Computed values

- Li/Si(111) interface: r2SCAN interface energy -0.518 J/m²
- Ti$_{2}$FeSb$_{2}$ (P$\bar{6}$m2, #187): r2SCAN formation energy -0.39 eV per atom
- P-3m1 MgBr2(0001) on R3m MoS2(0001): r2SCAN+rVV10 with HSE06 band edges valence offset (film less substrate) -2.14 eV, conduction offset (film less substrate) 1.91 eV
- β-(Al$_{0.25}$Ga$_{0.75}$)$_{2}$O$_{3}$/β-Al$_{1.5}$In$_{0.25}$Ga$_{0.25}$O$_{3}$ heterojunction (substrate: β-AlGaO$_{3}$($\bar{2}$01)): a dielectric-dependent hybrid+SOC electron barrier from the first layer into the second 0.648 eV, calculated first layer's gap 5.65 eV, calculated second layer's gap 6.39 eV
- PtIr₂Er (P4/mmm, tetragonal), (212) surface plane: PBEsol work function 4.30 eV
- Fm$\bar{3}$m SrF$_{2}$(110)/Fd$\bar{3}$m C(110) stack, coincidence cell 2: r2SCAN+rVV10 shortest distance across 2.98 Å
- AgNbO$_{3}$/NaSbO$_{3}$ heterojunction (substrate: LSAT(001)): a dielectric-dependent hybrid+SOC hole barrier from the first layer into the second 1.85 eV, calculated first layer's gap 2.04 eV, calculated second layer's gap 3.63 eV
- Fm$\bar{3}$m NaBr(110) grown on P$\bar{4}$m2 AlInAs$_{2}$(100) [zincblende (110)], coincidence cell 2: r2SCAN+rVV10 with HSE06 band edges valence offset (film less substrate) -3.22 eV, conduction offset (film less substrate) 0.721 eV
- P-4m2 Si3Ge(112) [diamond structure (110)] on R3c BiAlO3(11-20): r2SCAN+rVV10 with HSE06 band edges valence offset (film less substrate) 3.07 eV, conduction offset (film less substrate) 0.218 eV
- P$\bar{3}$1m Ta$_{2}$N(11$\bar{2}$$\bar{1}$)/Cmcm NiB(010) stack: r2SCAN+rVV10 work of separation 4.06 J/m², shortest distance across 2.09 Å, contact potential -0.845 eV
- InGaAs (In fraction 0.75)/InAlAs (In fraction 0.8125) heterojunction (substrate: InP(001)): HSE06+SOC electron barrier from the first layer into the second 0.220 eV, hole barrier from the first layer into the second 0.0831 eV, calculated first layer's gap 0.448 eV, calculated second layer's gap 0.751 eV
- P$\bar{3}$m1 PtSe$_{2}$(0001)/P$\bar{3}$m1 MgBr$_{2}$(0001) stack: r2SCAN+rVV10 (remark: this method failed a lab check: work of separation) work of separation 0.253 J/m²
- Ca2SnO4 (Pbam): DD-r2SCANH with spin-orbit coupling excess of the least direct gap over the band gap by DD-r2SCANH 0.11 eV
- Ir(001) on TiO2(101) (rutile structure): r2SCAN+rVV10 spacing 1.53 Å
- Fm$\bar{3}$m NbN(100)/I4/mmm In(001) stack: r2SCAN+rVV10 work of separation 1.16 J/m², shortest distance across 2.48 Å, contact potential -0.875 eV
- Pm$\bar{3}$m KMgF$_{3}$(100)/Fd$\bar{3}$m C(100) stack: r2SCAN+rVV10 work of separation 0.642 J/m², shortest distance across 2.37 Å
- ML MoTe$_{2}$ in contact with VN(100): r2SCAN+rVV10 with HSE06 band edges (remark: this method failed a lab check: a barrier's change between two contacts, against spectra) electron barrier 0.339 eV, hole barrier 1.04 eV
- Im-3m Mo(100) on Fm-3m MgO(100): r2SCAN+rVV10 shortest distance across 2.39 Å, interface dipole 1.96 eV
- β-Al$_{0.75}$In$_{0.25}$GaO$_{3}$/β-(Al$_{0.75}$Ga$_{0.25}$)$_{2}$O$_{3}$ heterojunction (substrate: β-AlGaO$_{3}$(010)): a dielectric-dependent hybrid+SOC (remark: this method failed a lab check: barrier for holes) hole barrier from the first layer into the second 0.207 eV
- FeNi$_{3}$Si$_{8}$ (Pm$\bar{3}$m, #221), partner: SrTiO3(001): r2SCAN+rVV10 work of adhesion to SrTiO3(001) by r2SCAN+rVV10 2.07 J/m²
- Nb$_{3}$In (P4/mmm, #123): r2SCAN shear modulus 60 GPa, Young's modulus 159 GPa
- P6/mmm LaZn$_{5}$(10$\bar{1}$0) contact to Fm$\bar{3}$m CdF$_{2}$(111): r2SCAN+rVV10 with HSE06 band edges (remark: this method failed a lab check: a barrier's change between two metals on one substrate) electron barrier 0.376 eV, hole barrier 4.85 eV
- P63/mmc C(0001) on P-3m1 Mg3Sb2(10-11): r2SCAN+rVV10 with HSE06 band edges (remark: this method failed a lab check: a barrier's change between two metals on one substrate) electron barrier 0.751 eV, hole barrier -0.233 eV
- NaTa0.5Sb0.5O3/PbTiO3 on GdScO3(001): a dielectric-dependent hybrid+SOC (remark: this method failed a lab check: barrier for electrons) electron barrier from the first layer into the second -0.888 eV
- Fm-3m KBr(110) on P-4m2 HgCdTe2(112) [zincblende (110)], fit 3: r2SCAN+rVV10 with HSE06 band edges valence offset (film less substrate) -2.27 eV, conduction offset (film less substrate) 2.81 eV
- C2/m Ga4GeO8(001) on F-43m TaRuSb(110): r2SCAN+rVV10 with HSE06 band edges valence offset (film less substrate) -3.12 eV, conduction offset (film less substrate) -0.117 eV
- Pm$\bar{3}$m SrHg(100)/Fm$\bar{3}$m NaCl(100) stack: r2SCAN+rVV10 shortest distance across 3.06 Å, interface dipole 1.41 eV
- Fm-3m MgS(100) on I4/mcm TlSe(110): r2SCAN+rVV10 with HSE06 band edges valence offset (film less substrate) -1.45 eV, conduction offset (film less substrate) 1.86 eV
- pyrochlore bismuth iridate: r2SCAN shear modulus 90 GPa, Young's modulus 235 GPa
- W(110)/X2 oxyorthosilicate-type Y$_{2}$SiO$_{5}$(001): r2SCAN+rVV10 spacing 2.31 Å
- F-43m GaSb(110) on F-43m SiC(110): r2SCAN+rVV10 with HSE06 band edges valence offset (film less substrate) 1.81 eV, conduction offset (film less substrate) 0.206 eV
- ML MoS$_{2}$ in contact with NbSe$_{2}$: r2SCAN+rVV10 unrelaxed work of separation 0.306 J/m², spacing 3.35 Å, work function of the contact 5.79 eV, change of vacuum level on adding the sheet -0.157 eV